Relaxed structures from a DFT study of the reaction SiHCl3* → SiHCl2* + Cl* on Ru/Si-terminated CsCl-type RuSi(110) precovered with 6.2 CO per nm²

They can include metastable forms and reference structures, such as a clean host or a free molecule. Learned potentials proposed many of the starting structures, and made any amorphous part.

A slab (C6O6Ru32Si32), relaxed in rev-vdW-DF2 with the first 32 atoms held:
76
Lattice="10.1525 0 0 -3.3842 9.5719 0 0 0 25" pbc="T T F"
Ru 0.846 1.196 6
Si 3.384 1.196 6
Ru 5.922 1.196 6
Si 8.46 1.196 6
Si 0 3.59 6
Ru 2.538 3.59 6
Si 5.076 3.59 6
Ru 7.614 3.59 6
Ru -0.846 5.982 6
Si 1.692 5.982 6
Ru 4.23 5.982 6
Si 6.768 5.982 6
Si -1.692 8.375 6
Ru 0.846 8.375 6
Si 3.384 8.375 6
Ru 5.922 8.375 6
Si 0 0 8.072
Ru 2.538 0 8.072
Si 5.076 0 8.072
Ru 7.614 0 8.072
Ru -0.846 2.393 8.072
Si 1.692 2.393 8.072
Ru 4.23 2.393 8.072
Si 6.768 2.393 8.072
Si -1.692 4.786 8.072
Ru 0.846 4.786 8.072
Si 3.384 4.786 8.072
Ru 5.922 4.786 8.072
Ru -2.538 7.179 8.072
Si 0 7.179 8.072
Ru 2.538 7.179 8.072
Si 5.076 7.179 8.072
Ru 5.857 1.243 10.141
Si 8.439 1.177 10.146
Ru -0.781 5.936 10.14
Si 6.79 6.001 10.146
Si -1.703 8.348 10.146
Si 3.395 8.402 10.146
Ru 5.922 8.375 10.076
Ru 0.843 1.191 10.172
Si 3.375 1.194 10.16
Si 0.001 3.58 10.16
Ru 2.538 3.589 10.178
Si 5.075 3.598 10.16
Ru 7.615 3.589 10.175
Si 1.701 5.984 10.16
Ru 4.234 5.987 10.172
Ru 0.846 8.375 10.175
Ru 7.606 0.005 12.083
Ru -2.531 7.172 12.083
Si 5.09 0.018 12.226
Si 1.682 2.377 12.203
Si 6.756 2.374 12.228
Si -1.68 4.803 12.227
Si 3.394 4.801 12.203
Si -0.014 7.16 12.226
Si 5.109 7.226 12.211
Si 6.735 9.523 12.21
Ru 4.214 2.404 12.341
Ru 9.291 2.37 12.326
Ru 0.86 4.774 12.341
Ru 5.939 4.806 12.327
Ru 2.552 7.2 12.327
Ru -0.86 9.548 12.327
C 9.21 2.189 14.211
C 4.176 2.43 14.242
C 0.889 4.749 14.242
C 6.028 4.976 14.212
C 2.672 7.345 14.213
C -0.983 9.401 14.212
O 9.149 2.059 15.357
O 4.146 2.45 15.395
O 0.91 4.73 15.395
O 6.097 5.094 15.358
O 2.753 7.451 15.359
O -1.066 9.29 15.358
